At the PW91+SOC level, the (0001) surface of rhombohedral Sb [R-3m] (3.7 Å film) shows an electron affinity of 4.22 eV. According to DFT-LDA, the (001) facet of PtPdSe2S2 [P21/c] (8.4 Å thick) has a mean nearest-neighbor separation of 2.263 angstrom, a film thickness (nucleus to nucleus) of 7.685 angstrom and a minimum distance between any two atoms of 2.093 angstrom. According to RPBE, the (11-20) facet of TiSiC2 [P63mc] (4.8 Å thick) has an E_vac − E_VBM of 3.75 eV. At the MACE-MPA-0 (machine-learned potential) level, CoAl2 [P-3m1] shows a mean atomic volume of 14.1 Å^3/atom. At the DFT (PBE) level, neutral antisite hafnium on the silver sublattice in HfAgGa2 [P4/mmm] (32 atoms per supercell) shows a near-Fermi-level density of states (DOS, window half-width ≈ 0.4 eV) of 0.395 states/eV per atom. At the DFT (PBEsol) level, a neutral arsenic monovacancy (site 1 of 6) in Al12As9SbP2 [Pm] (24 atoms per supercell) (remark: doubtful: the moment doesn't fit the electron count, so bands are partly filled on this k-mesh) shows a total spin moment per cell of 0.803 μB and a maximum site-projected spin moment of 0.069 μB. At the DFT (PBE) level, the (110) surface of Heusler TiRu2Al [Fm-3m] (12.8 Å film) shows a near-Fermi-level density of states (DOS, window half-width ≈ 0.2 eV) of 0.706 states/eV per atom. According to DFT (PBE), the (11-20) facet of NbMoB4 [P6/mmm] (4.6 Å thick) has a near-Fermi-level density of states (DOS, window half-width ≈ 0.2 eV) of 0.217 states/eV per atom. At the DFT (PBEsol) level, the (110) surface of TiTaRu2 [P4/mmm] (8.8 Å film) (remark: doubtful: it includes the strain energy of another functional's geometry) shows an E_surf of 2.55 J m⁻². At the DFT (PBE) level, the (11-20) facet of SnGeTe2 [R3m] (8.6 Å thick) shows an E_vac − E_VBM of 4.16 eV. According to PET-OMat-S+D3(BJ) (machine-learned potential), a free-standing 2D crystal of ZrSnS2Se2 [Pm] (1L) has a formation energy of -0.83 eV atom⁻¹. According to DFT (PBE), the (110) facet of RuIr [P4/mmm] (9.5 Å thick) has a near-Fermi-level density of states (DOS, window half-width ≈ 0.2 eV) of 1.193 states/eV per atom. At the DFT (PBE) level, a neutral sodium monovacancy (site 2 of 4) in Na6AuCuO4 [Cmmm] (relative to the pure elements, supercell of 48 atoms) shows a formation energy of 2.40 eV. At the DFT-LDA level, the (110) facet of HfTaC2 [P4/mmm] (4.5 Å thick) (remark: doubtful: it includes the strain energy of another functional's geometry) shows an E_surf of 2.21 J m⁻². According to DFT-LDA, a sheet of Ga2TeSe [P3m1] (2 layers) has an energy of cleavage of 0.16 J m⁻². At the PET-OMat-S (machine-learned potential) level, CdSnSb2 [R3m] shows a G_Hill of 10.08 GPa, a Hill Young's modulus E_H of 27.56 GPa, a second-order elastic constant C11 of 55.31 GPa, a second-order elastic constant C12 of 36.23 GPa, a second-order elastic constant C13 of 20.61 GPa and a second-order elastic constant C33 of 50.64 GPa. According to PBE+D3(BJ), a free-standing 2D crystal of HfSnS2Se2 [Pm] (2 ML) (remark: doubtful) has a work function of 5.78 eV. According to SevenNet-0 (machine-learned potential), the (11-20) facet of CdZn2Te3 [P3m1] (8.7 Å thick) has an E_surf of 0.17 J m⁻². At the PBE0@PBE level, neutral antisite silicon on the carbon sublattice (site 3 of 4) in SnSi3C4 [P3m1] (biaxially strained by -1.5% in the (0001) plane (ordered-cell indices), supercell of 32 atoms) shows a calculated largest gap near E_F of 1.718 eV and a calculated energy gap between occupied and unoccupied states of 1.718 eV. Experimentally, CrSi2 (P6422) has a band gap of 0.34 eV (300 K, bulk sample). According to DFT (PBEsol), C40 chromium disilicide has a calculated largest gap near E_F of 0.337 eV and a calculated energy gap between occupied and unoccupied states of 0.337 eV. According to DFT (PBEsol), an erbium-for-hafnium substitution in HfSnO4 [P-421m] (1 out of 4) has a total spin moment per cell of 4 μB and a maximum site-projected spin moment of 3.103 μB. According to optB86b-vdW, the (11-20) facet of TiCrC2 [R-3m] (7.3 Å thick) (remark: doubtful: it includes the strain energy of another functional's geometry) has an E_surf of 3.22 J m⁻². Experiment gives undoped AgCl (Fm-3m) a band gap of 3.33 eV (approximate). At the HSE06@PBE level, Li substituting for Ag in rock-salt AgCl [Fm-3m] (1 in 16) shows a calculated largest gap near E_F of 2.396 eV and a calculated energy gap between occupied and unoccupied states of 2.396 eV. According to DFT (PBEsol), the (11-20) surface of CoCu [P-6m2] (7.4 Å film) has an E_surf of 2.36 J m⁻².